compound & case & theory & remark & initial-state contribution to the Ga 1s binding energy shift from the average over Ga atoms in the defect-free film [eV] & defect-induced initial-state shift in the Ga 1s binding energy of the same atom [eV] \\
\hline
amorphous InGaZnO4 & Ga atom (bonded to 4 O; 2.46 Å from the defect) at interstitial H (charge +1; as a hydroxyl; nearest metals Zn at 2.3 Å, Ga at 2.5 Å, Zn at 2.6 Å, Ga at 2.7 Å and Zn at 3.4 Å) & r²SCAN & not checked against measurements; a learned potential made the glass; without the cell's charged background, about 0.2 eV higher per unit of positive charge; with the core hole its sign may differ & 0.10 & 0.43 \\